First-principles data

1. hydroxylated α-Al2O3(0001) with 15.3 bridging OH/nm², reaction O-H* + Fe(iPr-amd)2 → O-Fe(iPr-amd)* + HiPr-amd (first ligand exchange; iPr-amd = N,N'-diisopropylacetamidinato), surface cell area 1.37 nm²: ωB97M-V//r2SCAN+rVV10 (remark: not checked against measurements) E_ads before reaction (negative = bound) -1.61 eV, E(separated products) − E(separated reactants) -0.53 eV, E_rxn at the most stable site found (separated products vs. separated reactants) -0.89 eV, E_rxn with the gaseous product still adsorbed, relative to the separated reactants -1.68 eV, desorption energy of the gaseous product 1.14 eV
2. the reaction Rh(cod)(Cp)* → Rh(cod)* + (Cp)* on Rh(211) precovered with 7.9 NH per nm², 1.78 nm² cell, cod: 1,5-cyclooctadiene: optB88-vdW//rev-vdW-DF2 (remark: the same calculation in rev-vdW-DF2 missed its lab check on clean surfaces' barriers) activation energy from the adsorbed reactant 2.05 eV, E_TS relative to the gas-phase reactant 0.82 eV
3. surface reaction CCHCHCHCCC_ads → CCHCHCHC_ads + C2_ads at the Al/Ru-terminated (110) surface of RuAl: harmonic transition-state theory on RPBE//rev-vdW-DF2 log10(k_1/s⁻¹), forward step, T = 200 °C 5.7, log10(k_1/s⁻¹), forward step, T = 300 °C 6.9, log10(k_1/s⁻¹), forward step, T = 400 °C 7.9, log10 of the reverse rate coefficient in s⁻¹ per surface site at 300 °C, for unit coverages of the reacting species 5.6
4. oxygen-deficient Sc-doped rutile TiO2 (2 Ti-site Sc and 1 O vacancy in 8 f.u.), lowest-energy configuration found, (101) film coherently strained to MoO2, space group P1: PBEsol (remark: not checked against measurements; the film keeps a shear from its dopants' order) in-plane lattice-mismatch strain via basal parameter a (negative if compressive) 4.28 %, in-plane strain ε_∥ applied via c (> 0 for tension) -8.86 %
5. ordered Hf0.5Zr0.5O2 [Pc], S substitutional on O (S_O), O position, neighbour shell 2 Hf + 2 Zr averaging 2.19 Å, spin moment 0 μB at q = +4, 1 μB at q = +3, metastable at q = +3: HISS (remark: it has rearranged away from the named sites; one charge is never the lowest (negative U); the carrier changes its orbital on the way; one vibration describes it poorly; an unsure charge correction; other motions may carry the capture; such barriers missed their lab check, and real ones can be far lower) activation barrier for capture of an electron at charge +4, Marcus model 0.00 eV
6. stibnite Sb2S3 [Pnma], interstitial Au, in the growth that favours it most, with chemical potentials relative to the elements of 0 eV for Au: r2SCAN+rVV10 with HSE06 band edges (remark: a lower state may be missing; not checked against measurements) E_f(q = +3, E_F = E_VBM) -0.51 eV, E_f(q = +2, E_F = E_VBM) -0.23 eV, E_f(q = +1, E_F = E_VBM) -0.07 eV, E_f(q = 0, E_F = E_VBM) 1.34 eV, E_f(q = -1, E_F = E_VBM) 2.36 eV, E_form (E_F at midgap) 0.84 eV
7. alpha-quartz SiO2 [P3221], Zr on Si's site next to interstitial H, net spin 0 μB at charge +1 and 1 μB at charge 0: r2SCAN (remark: one charge is never the lowest (negative U); from an extrapolated curve; such barriers missed their lab check, and real ones can be far lower) electron capture barrier E_b (classical, CCD, initial charge state q = +1) 0.09 eV
8. amorphous mixed oxide of indium, gallium and zinc in the atomic proportions 2:1:2, O atom (bonded to 2 In and 1 Zn; 2.96 Å from the defect) at an O vacancy (charge +2; the missing O was bonded to 3 In and 1 Zn; nearest metals Zn at 2.0 Å, In at 2.2 Å, In at 2.6 Å, Zn at 2.8 Å and In at 3.2 Å): LAK on r2SCAN geometries (remark: such values missed their lab check; a learned potential made the glass) NQCC C_Q for ¹⁷O 3.50 MHz
9. 1.6 Cl atoms nm⁻² on initially bare Si0.5Ge0.5(100) with p(2×2) buckled dimers, reaction 1/2 Cl2(g) → Cl(surface), surface unit cell of 1.23 nm²: rev-vdW-DF2//r2SCAN+rVV10 (remark: r2SCAN+rVV10 missed its lab check on metals; one random arrangement of the alloy) mean ΔE_rxn from zero up to this coverage -2.33 eV
10. GaN (gallium nitride), Si substitutional on Ga neighboring a Li substitutional on Ga (Si_Ga–Li_Ga), lowest-energy structure taken separately for each charge: HSE06 (remark: not checked against measurements) minimum eigenvalue of the elastic dipole tensor P(q = -1), electron chemical potential at the VBM (positive for a defect that expands the host) -6.9 eV, intermediate principal double-force moment of the defect (elastic dipole, positive = expansive), charge -1, Fermi level at the top of the valence band -6.5 eV, largest principal elastic dipole component, q = -1, Fermi level referenced to and set at the VBM (positive sign for lattice dilation) -3.9 eV
11. MoN (molybdenum nitride) [Pnma], Ir substitutional on N (Ir_N): RPBE on r2SCAN geometries (remark: not checked against measurements; the perfect host can distort, which makes this less sure) dissolution energy of Ir with bulk Ir and N2 as reference states 5.67 eV
12. interstitial O in amorphous In2O3, mean over sites: HISS (remark: a learned potential made the glass; not checked against measurements; it may sooner change its charge at most sites; a lower hop is often missed) lowest single-hop barrier (charge -2, the spare oxide ion moves on) 0.89 eV, lowest single-hop barrier (charge 0, the O-O bond passes to another pair of O) 1.69 eV
13. one iridium atom adsorbed on the bare (001) face of β-phase Mo2N: r2SCAN+rVV10 (remark: this method missed its lab check on metal adatoms; a lower site may have been missed; the adatom is metastable, as it's lower once it enters or rearranges the surface; the slab's magnetism may be an artefact) atomic adsorption energy with respect to the isolated atom (negative means binding) -6.415 eV
14. W(001)/Hf0.5Zr0.5O2/W(001) heterostructure with Hf0.5Zr0.5O2 in the orthorhombic phase, W atom (bonded to 1 F at 2.20 Å and 7 W at 2.60 to 3.28 Å; bonded to the added F; in the electrode's outer plane that the polarization points towards) at F on O's site (2.1 Å into the orthorhombic Hf0.5Zr0.5O2 from the electrode's outer plane that the polarization points towards) in a stack: r2SCAN ΔSCF (remark: atoms' shifts narrowly missed their lab check; one small model of the interface) W 4f7/2 BE (vs. E_F, calibrated to one measured line) 30.80 eV, W 4f CLS vs. the average BE in the defect-free electrode interior -0.16 eV
15. extra Rh atom in densified amorphous SiO2, in charge state 0, mean value across supercells: r2SCAN (remark: the glass is a bond-switching model) Bader charge of rhodium (Rh) at the saddle point of the diffusion hop 0.13 e, net spin moment at the migration saddle point 1 μ_B, nearest-neighbour distance of Rh at the migration saddle point 2.27 Å, distortion energy of the amorphous matrix at the saddle point for migration 0.42 eV
16. the gas-phase insertion RuOF4 + SiCl2 → RuO(SiCl2F)F3: PW6B95-D3(BJ)//ωB97X-D3(BJ) (remark: the same calculation in ωB97M-V missed its lab check on transition metals' reaction enthalpies; a species has a lower, rearranged form) molar reaction enthalpy Δ_rH at T = 298 K -363.3 kJ mol⁻¹